| compound | space group | case | theory | remark | result |
|---|---|---|---|---|---|
| Ga2SnTe | I-42d | - | r²SCAN+D3(BJ) | - | calculated largest eigenvalue gap in the neighborhood of the Fermi level 0.265 eV; calculated HOMO-LUMO gap 0.265 eV |
| NaCu2H2Se2O10 | C2/m | - | DFT-HSE06 | doubtful | calculated largest eigenvalue gap in the neighborhood of the Fermi level 1.676 eV |
| YAu2 | I4/mmm | (001) surface, 4.5 Å film | DFT-PBEsol | - | electronic DOS in a window of about ±0.2 eV centered on the Fermi energy 0.657 states/eV per atom |
| Sr2PtSn6 | P-3m1 | (0001) surface, 12.0 Å film | DFT-HSE06 | doubtful: it includes the strain energy of another functional's geometry | specific surface energy 0.69 J m⁻² |
| InAl7As7Sb | Cm | neutral As vacancy (site 3 of 7), 48-atom cell | DFT-HSE06 | - | calculated largest eigenvalue gap in the neighborhood of the Fermi level 0.798 eV; calculated HOMO-LUMO gap 0.000 eV |
| Al2 Ba2 Zn1(010) | Immm, No. 71 | 10.3 Å film | vdW-DF | - | E_vac − EF 2.57 eV |
| BaSiN2 | I-42d | - | TASK | - | 50th-percentile optical transition energy 8.849 eV |
| Al5 Co1 Sc1 | P4/mmm, No. 123 | neutral vacancy on the aluminum sublattice (VAl) (12-fold site), 28-atom cell | rMS-RPBEl | - | electronic DOS in a window of about ±0.4 eV centered on the Fermi energy 0.386 states/eV per atom |